First-principles data

When an intermediate of the gas-phase oxidative addition NbHCp2 + SiH4 → NbH2(SiH3)Cp2 (triplet, with both the old and the new bonds) is calculated with ωB97X-D3(BJ), the Si-H distance (bond that the reaction breaks) is 1.73 Å, the Si-H Mayer bond order (bond that the reaction breaks) is 0.43, the Nb-Si distance (bond that the reaction forms) is 2.65 Å, the Nb-Si Mayer bond order (bond that the reaction forms) is 0.53, the Nb-H distance (bond that the reaction forms) is 1.80 Å and the Nb-H Mayer bond order (bond that the reaction forms) is 0.53.
When the reaction IrF6* → IrF5* + F* on Si-terminated IrSi(011) (axes b < a < c) precovered with 3.8 N(CH3)2 per nm² (simulation cell of 1.57 nm² in the surface plane) is calculated with RPBE//rev-vdW-DF2 (remark: the layer rearranges into a higher form than its reference, and a lower one may exist), the activation barrier from the adsorbed reactant is 0.73 eV.
We ran HSE06-D3(BJ)//r²SCAN+rVV10 on the ligand transfer F* + AlCl3 → Cl* + AlFCl2, which hands Cl to a top Al atom (originally bonded to 2 O and 2 F) on amorphous Al2O3 with 7.2 F/nm² (lateral cell area of 1.11 nm²) (remark: not checked against measurements; one patch of a glass that a learned potential made; the surface is metastable, as it has a lower form) and found that its adsorption energy before reaction (negative if bound) is -2.06 eV, its reaction energy (from the separated reactants to the separated products) is -0.03 eV, its reaction energy (from the separated reactants to the adsorbed products, before desorption) is -1.81 eV and its desorption energy of the gaseous product is 1.77 eV.
We ran ωB97M-V//ωB97X-D3(BJ) on gaseous GaCl2(NiPr2) (name: dichloro(diisopropylamido)gallium) (remark: the ion is at best metastable) and found that its change in the cation's energy on relaxing from the neutral's geometry is -0.52 eV.